First-principles data

Formula, System, Theory, Remark, Result
amorphous InGaZnO4 (cooled at 3 K/ps), "O atom (neighbours Ga at 1.85 Å (which has 4 O), In at 2.09 Å (6 O), In at 2.20 Å (6 O)), defect-free, quenched sample 4, 1 eV broadening, energy scale calibrated to ZnO's measured peak", LAK with a full core hole on r²SCAN geometries, not checked against measurements; a learned potential made the glass, maximum cross-section σ_max of the 1st of 4 O K-edge absorption peaks 0.99 Mb; σ_abs at O K-edge peak 2 of 4 0.78 Mb; absolute height of the 3rd of 4 oxygen K-edge absorption peaks 0.57 Mb; peak absorption cross section σ_peak at the oxygen K edge (4th peak out of 4) 0.42 Mb
amorphous In-Ga-Zn oxide (In:Ga:Zn = 3:1:2), "O atom (neighbours In at 2.05 Å (which has 5 O), In at 2.08 Å (5 O), In at 2.31 Å (6 O), In at 2.56 Å (6 O)), defect-free, quenched sample 3, 1 eV broadening, energy scale calibrated to ZnO's measured peak", r²SCAN with half a core hole, not checked against measurements; a learned potential made the glass, maximum cross-section σ_max of the 1st of 3 O K-edge absorption peaks 1.36 Mb; σ_abs at O K-edge peak 2 of 3 0.87 Mb; absolute height of the 3rd of 3 oxygen K-edge absorption peaks 0.46 Mb